DFT results

LAK on r2SCAN geometries run on Hf:MgZnO2 (Pmc2₁) at [Hf] = 6.6×10²⁰ cm⁻³, i.e. 3.12% of the Mg sites, ordered-alloy model without spin-orbit coupling, periodic arrangement of neutral dopant atoms, undoped bulk r2SCAN cell dimensions (remark: not checked against measurements) finished: number of free electrons per dopant atom = 2
TASK on r2SCAN geometries run on Zn2SnO4 (P4122) with a 3.12% Ga fraction on the Zn sublattice (7.7×10²⁰ cm⁻³), periodically repeated neutral dopants, site with 6 O neighbors and point symmetry 2, r2SCAN lattice constants of the pristine host, no SOC (remark: not checked against measurements; another form is close in energy, and other methods may prefer it) finished: number of free electrons per dopant atom = 1